Calculated properties

When Ti₅Al₂C₃ MAX phase is calculated with r²SCAN, the ρ is 4.16 g/cm3, the E_compound − E_competing phases is 0 meV/atom, the cohesive energy (E_coh) is 6.19 eV per atom and the DOS at EF is 0.31 per eV per atom. We ran GGA-PBE on LaLuSeS₂ in Pnma and found that its ρ is 6.13 g/cm3, its E_compound − E_competing phases is -8 meV/atom and its cohesive energy (E_coh) is 5.51 eV per atom. We ran r2SCAN+U on FeTi2O6 in P-421m and found that its ρ is 4.42 g/cm3 and its E_compound − E_competing phases is 74 meV/atom. When NaAg2AlF6 in Fm-3m is calculated with r²SCAN, the ρ is 5.12 g/cm3 and the cohesive energy (E_coh) is 4.19 eV per atom. We ran r2SCAN+rVV10 on Li₂PdF₆ in C2/m and found that its ρ is 3.92 g/cm3 and its cohesive energy (E_coh) is 3.71 eV per atom. In the lab, Li2PdF6 (Na2SnF6 type, P42/mnm) shows a density of 4.02 g/cm³ (X-ray). When Sr2Fe2N3 in C2/c is calculated with GGA-PBE, the ρ is 4.57 g/cm3, the E_compound − E_competing phases is -102 meV/atom, the cohesive energy (E_coh) is 4.71 eV per atom and the DOS at EF is 0.06 per eV per atom. We ran r²SCAN on NaBaI3 in Cm and found that its ρ is 4.03 g/cm3 and its cohesive energy (E_coh) is 3.15 eV per atom. When CaZnSiO4·H2O in Cc is calculated with r²SCAN, the ρ is 3.35 g/cm3, the E_compound − E_competing phases is -11 meV/atom and the cohesive energy (E_coh) is 5.00 eV per atom. Measurements on CaZnSiO4·H2O (Cc) find a density of 3.3 g/cm³ (clinohedrite, single crystal). When CaPb₂TeO₆ in C2/c is calculated with r²SCAN, the ρ is 7.82 g/cm3, the E_compound − E_competing phases is 10 meV/atom and the cohesive energy (E_coh) is 4.42 eV per atom. When CaPb2TeO6 (monoclinic) is measured, the density is 7.888 g/cm³ (X-ray density). When NaAgIn₂S₄ in R3̄m is calculated with r2SCAN+rVV10, the ρ is 5.04 g/cm3, the E_compound − E_competing phases is 2 meV/atom and the cohesive energy (E_coh) is 3.57 eV per atom. We ran GGA-PBE on TiGe2 in Cmcm and found that its ρ is 6.52 g/cm3, its E_compound − E_competing phases is 11 meV/atom, its cohesive energy (E_coh) is 4.66 eV per atom and its DOS at EF is 0.32 per eV per atom. Experiment gives TiGe2 (TiSi2 type, Fddd) a density of 6.69 g/cm³ (X-ray). When NbWS in P4/nmm is calculated with r2SCAN+rVV10, the ρ is 10.40 g/cm3, the cohesive energy (E_coh) is 6.67 eV per atom and the DOS at EF is 0.551 per eV per atom.